DFT results

Compound, Symmetry, System, Functional, Remark, Result, experiment
NaLiCl2, P4/mmm, "(110) surface, 8.1 Å film", PBE, doubtful: it includes the strain energy of another functional's geometry, surface energy 0.09 J/m2, -
iron palladium(11-20), "R-3m, #166", 8.1 Å thick layer, PBE, -, density of states within about 0.2 eV of the Fermi level 0.891 states/eV per atom; spin polarisation near the Fermi level -65.32 %; largest spin moment on one atom 3.063 μB, -
HfZrTi2O8, Imm2, "Sb substituting for Ti (site 1 of 2), 1 in 6", PBE, doubtful, net spin moment of the cell 0.326 μB; largest spin moment on one atom 0.070 μB, -
1T-hafnium diselenide, -, "isolated sheet, 2-layer slab", LDA, -, cleavage energy 0.31 J/m2, -
Al₂CoRh, "P4/mmm, #123", "neutral V_{Co} defect, 32-atom supercell, referenced to the pure elements", PBEsol, -, defect formation energy 1.13 eV, -
GeSi3O8, C2, "neutral O vacancy (site 3 of 4), 24-atom cell", PBEsol, -, mean outward shift of the defect site's first shell of neighbours -0.299 Å; largest shift of a host atom 0.810 Å, -
Sb2Se2Te, R-3m, "sheet, 2 layers", revPBE+D3(BJ), -, electron affinity 4.44 eV, -
MoWS₂Se₂, "Cm, #8", -, r2SCAN+rVV10, -, mean electron mass 0.58 m_e, -
Sn₂Ni₃Sb₂(001), "C2/m, #12", 10.2 Å thick layer, PW91, -, work function 4.30 eV, -
Zn₄MgO₅, "R3m, #160", "neutral V_{O} defect (site 1 of 5), 30-site supercell", PBEsol, -, mean outward shift of the defect site's first shell of neighbours -0.070 Å; largest shift of a host atom 0.275 Å, -
body-centered tetragonal zinc oxide, -, -, HSE06@PBE, -, calculated smallest direct gap 2.583 eV, ZnO (P63mc): band gap 3.4 eV (298 K)
InGaNAs, P3m1, -, PBEsol, -, density of states within about 0.2 eV of the Fermi level 0.110 states/eV per atom, -
LiBC₅(010), "Amm2, #38", 11.5 Å thick layer, RPBE, -, electron affinity 4.82 eV, -
Li2GaAlO4, C2/m, -, PBE, -, hole mass (harmonic mean over directions) 1.176 m_e, -
SnTiBa₂O₆, "Fm-3m, #225", -, LDA, -, density 6.905 g/cm³; mean distance to the nearest neighbour 2.144 Å; lattice constant a 8.025 Å; mean distance from Sn to its 6 nearest neighbours 2.053 Å; mean distance from Ti to its 6 nearest neighbours 1.959 Å, -
face-centered cubic titanium, -, "neutral V_{Ti} defect, 27-atom supercell, referenced to the pure elements", EAM (force field), -, defect formation energy 1.87 eV, Ti (P63/mmc): vacancy formation energy 1.27 eV
scandium oxide(11-20), "R3m, #160", 5.1 Å thick layer, rigid-ion Morse (force field), -, surface energy 1.30 J/m2, -
Cd₃F₂Br₄, "I4/mmm, #139", -, SevenNet-l3i5+D3(BJ) (machine-learned potential), -, elastic constant C44 3.35 GPa, -
W6C5, C2/m, "(010) surface, 9.1 Å film", PET-MAD-S 1.6 (machine-learned potential), -, surface energy 2.88 J/m2, -
rocksalt cesium fluoride(110), -, 10.5 Å thick layer, LDA, -, ionization energy 5.47 eV, -
C15 ZrZn2, Fd-3m, "In substituting for Zn, 1 in 16", r²SCAN, -, lattice constant a 7.396 Å; mean distance from the doped site to its 6 nearest neighbours 2.701 Å; change in volume per atom 2.212 %, -
θ-tantalum nitride(11-20), "P-6m2, #187", 10.2 Å thick layer, PBE, doubtful: it includes the strain energy of another functional's geometry, surface energy 3.17 J/m2, -
CdZn5O6, P3m1, "Cl substituting for O (site 4 of 6), 1 in 18", PBE, doubtful, substitution energy 1.68 eV, -
Al₂GaPSb₂, "P3m1, #156", -, PBE, -, energy of formation -0.23 eV/atom, -
AlIn₃N₄, "Cm, #8", -, HSE06@PBE, -, calculated band gap 1.48 eV, -
Ga2AlAsSb2, Imm2, "(100) surface, 8.6 Å film", LAK, -, calculated band gap 0.89 eV, -
Hf₄SnZrO₁₂, "I222, #23", -, PBEsol, -, mean distance from Sn to its 4 nearest neighbours 1.930 Å, -
Ir₂Co(001), "C2/c, #15", 8.6 Å thick layer, PBEsol, -, density of states within about 0.2 eV of the Fermi level 1.332 states/eV per atom; spin polarisation near the Fermi level -10.93 %, -
TiHf₃C₂N₂, "P4mm, #99", "neutral C_{N} defect (next to 5 Hf and 1 Ti), 32-atom supercell, referenced to the pure elements", PET-OMAD-S (machine-learned potential), -, defect formation energy 1.87 eV, -
HfTiNbN3, Imm2, "(010) surface, 8.7 Å film", LDA, doubtful, density of states within about 0.2 eV of the Fermi level 0.471 states/eV per atom, -
GaIn₅Se₆, -, isolated sheet, PBE0@PBE, doubtful, electron affinity 3.64 eV, -
NiPtCoFe₃(010), "Amm2, #38", 5.6 Å thick layer, r²SCAN, doubtful: it includes the strain energy of another functional's geometry, surface energy 2.40 J/m2, -